tetragonal ScZn12 (space group I4/mmm) by DFT (r2SCAN) -> plasma frequency ωp 5.8 eV, rms electron speed at EF 1.02 ×10⁶ m/s, spin-summed density of states at the Fermi energy 0.18 per eV per atom, electron-phonon coupling strength 0.28, transport EPC parameter 0.30, energy below which phonons contribute 50% of the transport coupling constant λtr 12 meV
monoclinic BaZnFeF7 (space group P2_1/c) by r2SCAN+U (remark: without LO-TO splitting) -> highest-frequency Γ mode without LO–TO splitting 566 cm-1
MgZn2S3 (space group Cmc21), at 300 K by DFT (r2SCAN) -> median mean free path of heat-carrying phonons 290 nm, median group speed of heat-conducting phonon modes 2.7 km/s, median phonon lifetime (heat-carrying modes) 97 ps
Rb2O2 (space group Immm), electrons by r2SCAN + spin-orbit coupling -> maximum S²σ/τ at room temperature 7.0 ×10¹⁰ W/(m K² s), maximum S²σ/τ at 600 K 18 ×10¹⁰ W/(m K² s), maximum S²σ/τ at 900 K 29 ×10¹⁰ W/(m K² s)
tetragonal BaGaAlTe4 (space group P4/nbm) by r2SCAN+rVV10 and r2SCAN -> Raman shift Δν̃ of the most intense peak 125 cm-1, area % of the strongest Raman peak 33, Raman efficiency dS/dΩ of the most intense line 7100 ×10⁻⁹ per cm per sr, total Raman scattering efficiency S 21000 ×10⁻⁹ per cm per sr, average electronic dielectric constant 6.85
SrLaON (space group R3m), at 300 K by DFT (r2SCAN) -> κ_lat (a axis) 6.4 W m⁻¹ K⁻¹, LTC along the b-axis 6.4 W m⁻¹ K⁻¹, lattice thermal conductivity κl in the c direction 4.4 W m⁻¹ K⁻¹
orthorhombic CaMo2O4 (space group Pmmn) by r2SCAN+U -> rms displacement of Ca along the a axis at 298 K 0.093 Å, r.m.s. amplitude of vibration of calcium parallel to the b axis at 298 K 0.069 Å, u_rms,∥c(Ca, 298 K) 0.086 Å, rms displacement of Mo along the a axis at 298 K 0.069 Å, r.m.s. amplitude of vibration of molybdenum parallel to the b axis at 298 K 0.066 Å, u_rms,∥c(Mo, 298 K) 0.063 Å
Dion–Jacobson layered perovskite CsLaNb2O7, free holes by HSE06 + spin-orbit coupling -> thermopower at 900 K for a doping level of 1e+18 cm⁻³ 810 uV/K, thermopower at 900 K for a doping level of 1e+19 cm⁻³ 611 uV/K, thermopower at 900 K for a doping level of 1e+20 cm⁻³ 413 uV/K, thermopower at 900 K for a doping level of 1e+21 cm⁻³ 219 uV/K
cubic Na8SnSb4 (space group Fd-3m), for T = 300 K by r2SCAN+rVV10 -> cutoff frequency for 50% of the phonon heat transport in 100 nm grains 28 cm-1, cutoff frequency for 90% of the phonon heat transport in 100 nm grains 90 cm-1
rhombohedral Sr3Lu4O9 (space group R32) by DFT (r2SCAN) -> no 1.926, refractive index for polarisation parallel to the c-axis 1.960
β-Nb2C (space group P-31m) by DFT (r2SCAN) -> vibrational free energy F_vib at T = 50 K 61 meV/atom, vibrational free energy F_vib at T = 100 K 60 meV/atom, vibrational free energy F_vib at T = 200 K 50 meV/atom, vibrational free energy F_vib at T = 298 K 32 meV/atom, vibrational free energy F_vib at T = 600 K -59 meV/atom, vibrational free energy F_vib at T = 1000 K -237 meV/atom
monoclinic MnAuO3 (space group P2_1/m), for T = 300 K by r2SCAN+U -> κ_lat (a axis) 15 W m⁻¹ K⁻¹, LTC along the b-axis 35 W m⁻¹ K⁻¹, lattice thermal conductivity κl in the c direction 21 W m⁻¹ K⁻¹
RbScO2 (space group R-3m), at 600 K by DFT (r2SCAN) -> median mean free path of heat-carrying phonons 7.1 nm, median group speed of heat-conducting phonon modes 3.4 km/s, median phonon lifetime (heat-carrying modes) 2.5 ps
orthorhombic ScGaTe3 (space group Pnma) by r2SCAN+rVV10 (remark: without LO-TO splitting) -> highest-frequency Γ mode without LO–TO splitting 259 cm-1
chalcopyrite MgSiP2, n-type conduction by PBEsol on HSE06 bands -> maximum phonon energy 64 meV
RbZnP3O9 (space group R32) by DFT (r2SCAN) (remark: has imaginary modes) -> electronic dielectric constant 2.27, refraction index 1.51, birefringence δ 0.012, sub-gap reflectivity R 0.041, high-frequency polarizability α∞ 15.9 Å³ per formula unit, highest polar longitudinal optical phonon frequency 1324 cm-1